Simulation summary

According to PBEsol at r2SCAN's lattice, the C-Li pair (C_O–Li_Ga) in monoclinic Ga₂O₃ (charge +2, at a 6-fold site of Ga, 3-fold site of O and a 4-fold site of O, C1 symmetry, local vibrational mode: the 2nd highest of 3, mainly a stretch of O-C) (remark: its lab check passed, but had no case like this; the structure may be metastable in r2SCAN) has a harmonic vibrational wavenumber of 1264 cm⁻¹. According to DFT (r2SCAN), an O atom (bonded to 2 Ga and 1 Zn; 2.90 Å from the defect) at interstitial H (charge +1; as a hydroxyl; nearest metals Zn at 2.4 Å, Ga at 2.5 Å, Ga at 2.5 Å, In at 2.7 Å and In at 2.8 Å) in a-In–Ga–Zn–O with cation ratio In:Ga:Zn = 1:4:1 (remark: not checked against measurements; a learned potential made the glass; without the cell's charged background, about 0.2 eV higher per unit of positive charge; with the core hole its sign may differ) has an initial-state ΔBE(O 1s) vs. the O mean in the defect-free film of -0.21 eV and an initial-state contribution to the O 1s binding energy shift, referenced to the same atom with no defect present of 0.12 eV. At the harmonic transition-state theory on rev-vdW-DF2 level, the reaction H2* → 2 H* on Al-terminated Al3Ta(110) precovered with 8.6 CH3 per nm² (slab cell with a surface area of 1.4 nm²) (remark: this method missed its lab check on clean surfaces' barriers; the layer has a lower arrangement that the search missed; the saddle is mainly another motion than the bond's breaking) shows a log₁₀ of the forward rate constant k_f (s⁻¹) at 200 °C of 3.2, a log₁₀ of the forward rate constant k_f (s⁻¹) at 300 °C of 4.5, a log₁₀ of the forward rate constant k_f (s⁻¹) at 400 °C of 5.4 and a decadic logarithm of the reactive sticking coefficient at 300 °C in the absence of blocking by the layer of -7.2. At the r2SCAN+rVV10 level, the band of the O-H stretch of hydrogen-bonded OH bonded to Si (one mode per cell) at the reacting site before the step O-Ru(C5H5)* + H2O + H2O → O-Ru(OH)* + CpH + H2O (earlier: RuCp2 binds at O-H and loses Cp as CpH) on (101) surface of α-cristobalite SiO₂ with 4.9 Q³ silanols/nm² (1.6 nm² per periodic cell) shows a ⟨d⟩ of the stretching bonds of 0.977 Å, a Cartesian IFC between the bonded atoms in the bond direction of 43.5 eV/Å² and a H···O H-bond distance of 2.10 Å. At the PBEsol on r2SCAN+rVV10 geometries level, a freestanding (-111)-oriented monoclinic Hf₀.₅Zr₀.₅O₂ (P21/c) thin film with a thickness of 6 cation layers (Hf/Zr alternating planes, 2×1 cell, bare surfaces, 2 Y_Hf and 1 V_O per 88 Å² cell, dopants in the central layers) (remark: not checked against measurements) shows a dissolution energy of bixbyite Y₂O₃ with displaced host cations forming monoclinic HfO₂ of 0.697 eV per Y and an unsigned change in vacuum-level step relative to the undoped film of 0.16 eV. At the HISS level, Ni on Al's site in alpha-Al2O3 in R-3c (net spin 2 μB at charge -1 and 1 μB at charge -2) (remark: such values missed their lab check) shows a vertical emission energy for radiative electron capture at charge state -1 of 0.32 eV, a vertical photoionization energy for electron emission from charge state -2 of 3.43 eV, an E_em for hole capture at q = -2 (vertical, if radiative) of 6.01 eV and a vertical photoionization energy for hole emission from charge state -1 of 9.13 eV. According to hybrid DFT (HSE06), interstitial O in amorphous In-Ga-Zn oxide (In:Ga:Zn = 3:2:1) (at a site where it rests at charge 0 as a peroxide ion, with O bonded to In at 2.28 Å, In at 2.43 Å, In at 2.49 Å, and O bonded to In at 2.14 Å, In at 2.20 Å, In at 2.43 Å) (remark: a learned potential made the glass; not checked against measurements, and a related check on crystals missed; the RPA puts such levels lower in energy; one site in one model) has a (0/-2) thermodynamic transition level below the conduction band edge of 1.34 eV. According to DFT (r2SCAN), B1-phase GaN with Li occupying 8.33% and Ti occupying 16.7% of cation sites (relaxed lattice parameters and positions (zero stress), one Ga₃₆Ti₈Li₄N₄₈ SQS, no configurational averaging) (remark: not checked against measurements) has a unit-cell dimension a of 4.232 Å.